a-SiO2 with OH coverage of 4.1 nm⁻², C atom (in a molecule with no bond to the surface; bonded to 3 H and C; one of 2 alike) of intact adsorbed 3-hexyne, 0.69 nm⁻² coverage; r2SCAN+rVV10 (remark: one small patch, and a learned potential made the glass; the surface is metastable, as it has a lower form); d_C-H: 1.09 angstrom; r(C-C): 1.53 angstrom; height h above the top non-H atom of the adsorbate-free slab: -0.7 angstrom
0.5 ML O(3-fold hollow)/Mo(110)-(2×1), Cl atom (bonded to Ta; Cl-Ta 2.26 Å; one of 2 alike) of intact adsorbed TaCl5, 0.89 nm⁻² coverage; r2SCAN+rVV10 (remark: at best metastable, as a reacted form is lower); height h above the top non-H atom of the adsorbate-free slab: 2.7 angstrom
HF-dosed-and-adsorbed Si(100)(2×1)-H (one H atop each dimer atom, 0.8 HF taken up per nm²), 1.18 nm² slab cell; r2SCAN+rVV10 (remark: a rebuilt layer, which a real surface needn't reach; from a provisional projection); mean ICOHP per F–Si bond, added F with 1 Si neighbours: -7.99 eV; mean F-Si bond order (ICOBI) for added F bonded to 1 Si: 0.65
amorphous HfO2 with 6.7×10¹⁴ OH/cm², HfCl4 adsorbed on a full inhibitor layer of ethanethiol (bound by EtSH + OH* → C2H5S* + H2O; 3.3 per nm²), in-plane cell area 1.19 nm²; rev-vdW-DF2//r2SCAN+rVV10 (remark: not checked against measurements; includes a rearrangement of the surface; one patch of a glass that a learned potential made); molecular ΔE_ads (negative for binding): -1.15 eV
In2O3(111) (bixbyite, Ia-3, clean surface), etch step CH3Cl(g) → CH3 (on 1 O) + Cl (on 2 In) (CH3Cl breaking its C-Cl bond), A_cell = 1.78 nm²; r2SCAN+rVV10 (remark: not checked against measurements); activation energy Ea with respect to the adsorbed reactant state: 1.55 eV; E(TS) − E(separated reactants): 0.72 eV; reverse barrier height: 2.70 eV
amorphous InGaZnO4 (a-InGaZnO4), O atom (of a hydroxyl; neighbours Ga at 1.87 Å (which has 5 O), In at 2.09 Å (6 O); H at 0.995 Å; 1.0 Å from the defect) at an O vacancy holding two H (charge +2; as one H on metal and a hydroxyl; the missing O was bonded to 2 In, 1 Ga and 1 Zn; nearest metals In at 2.0 Å, Zn at 2.1 Å, Ga at 2.3 Å, In at 2.8 Å and Zn at 3.2 Å); LAK ΔSCF on r2SCAN geometries (remark: a learned potential made the glass; without the cell's charged background, about 0.2 eV higher per unit of positive charge); XPS chemical shift ΔEb of the O 1s level relative to its mean in the defect-free film: 1.69 eV
pristine Ru(0001), HfCl4 adsorbed on a full inhibitor layer of pentanenitrile (bound by BuCN → C5H8N* + ½ H2; 2.5 per nm²), less one molecule per cell,, in-plane cell area 1.57 nm²; transition-state theory on rev-vdW-DF2//r2SCAN+rVV10 (remark: not checked against measurements; with estimated vibrations); Ea(molecular desorption, 250 °C) in the Arrhenius rate law: 2.98 eV; 150 °C rate constant for desorption as the intact molecule, as log10(k/s⁻¹): -17.9; 250 °C rate constant for desorption as the intact molecule, as log10(k/s⁻¹): -11.1; 350 °C rate constant for desorption as the intact molecule, as log10(k/s⁻¹): -6.5
In-Ga-Zn oxide (amorphous, 2:1:1 metal atomic ratio), In atom (bonded to 6 O; to 5 O without the defect; 3.08 Å from the defect) at an O vacancy (charge +2; the missing O was bonded to 1 In and 2 Ga; nearest metals Ga at 2.3 Å, In at 2.5 Å, Ga at 2.6 Å, In at 3.1 Å and In at 3.6 Å); r²SCAN (remark: such values missed their lab check, which had only other elements; a learned potential made the glass); ¹¹⁵In NMR quadrupolar coupling parameter C_Q: 246 MHz; quadrupolar asymmetry parameter ηQ: 0.57
bare α-Al2O3(0001), N atom (bonded to 2 C and Si) of intact adsorbed SiH(NMe2)3, coverage 0.73 per nm²; r2SCAN ΔSCF on r2SCAN+rVV10 geometries (remark: not checked against measurements); N 1s XPS chemical shift vs. gas-phase SiH[N(CH3)2]3 (N bonded to 2 C and Si): 1.04 eV; N 1s XPS binding energy shift due to initial-state effects, relative to N attached to 2 C and Si in 3DMAS vapor: 1.87 eV; final-state (screening) part of the N 1s shift (relative to N bonded to 2 C and Si in gaseous SiH(NMe2)3): -0.83 eV
clean (0001)-oriented β-Si3N4 surface, etch step HCl(g) → Cl (on 1 Si) + H (on 1 N) (HCl splitting its H-Cl bond, starting over Si and N), A_cell = 1.50 nm²; r2SCAN+rVV10 (remark: the surface is metastable, as it has a lower form; charges from the smooth valence density); Bader charge summed over all atoms from the incoming gas in the adsorbed-product configuration: -0.27 e
In-Ga-Zn oxide (amorphous, 1:3:2 metal atomic ratio), O atom (bonded to 2 Ga and 1 Zn; 3.89 Å from the defect) at an O vacancy (charge 0; the missing O was bonded to 3 Ga; nearest metals Ga at 1.4 Å, Ga at 1.7 Å, Ga at 2.1 Å, Ga at 3.5 Å and Ga at 3.5 Å); HSE06 on r2SCAN geometries (remark: such values missed their lab check; a learned potential made the glass; the sign means little, as η is near 1); C_Q(¹⁷O): -5.07 MHz
Al(111)/wz-Zn0.67Mg0.33O(0001)/Al(111) heterostructure under short-circuit conditions, 8 cation planes thick, ordered alloy with zigzag chains of the rarer cation, fcc Al strained to fit the film, single domain, planes counted from the interface that the polarization points away from; r2SCAN+rVV10 (remark: not checked against measurements; an electrode reconstructed; an interface reacted); average cation Bader charge in cation layer 1: 0.27 e; average cation Bader charge in cation layer 2: 1.40 e; average cation Bader charge in cation layer 3: 1.41 e; average cation Bader charge in cation layer 4: 1.41 e; average cation Bader charge in cation layer 5: 1.41 e; average cation Bader charge in cation layer 6: 1.40 e